First-principles data

With ωB97M-V//r²SCAN+rVV10, we obtain for the reaction AlH* + F* + SiH4(g) → AlH2* + SiH3F(g) at a top Al atom (originally bonded to 2 O and 2 F) on amorphous Al2O3 with 7.2 F per nm² (1.11 nm² cell) (remark: not checked against measurements; a state may be metastable; one patch of a glass that a learned potential made; the surface is metastable, as it has a lower form) a reaction energy ΔE for taking up the ligand of 1.03 eV.
Calculations on the reaction Hf(OCH3)3* + F* + CH3OH(g) → Hf(OCH3)4* + HF(g) at a top Hf atom (originally bonded to 6 F) on (100) HfF₄ (1.52 nm² surface cell) with ωB97M-V//r²SCAN+rVV10 (remark: not checked against measurements; a state may be metastable) yield a reaction energy ΔE for taking up the ligand of 0.57 eV.